Sn4Fe5Si [P4/mmm, #123] was studied in BEEF-vdW, where its density of states within about 0.2 eV of the Fermi level equals 0.526 states/eV per atom, its spin polarisation near the Fermi level equals 26.37 % and its largest spin moment on one atom equals 0.273 μB.

Within PET-OMat-S (machine-learned potential), SnCo4 [R-3m, #166] (remark: without LO-TO splitting) is found to have a highest zone-center phonon of 244 cm-1.